Simulation summary

We ran WC on Ti₂TaMo₃ (Cmmm, #65) and found that its DOS within ~0.2 eV of E_F is 1.079 states/eV per atom.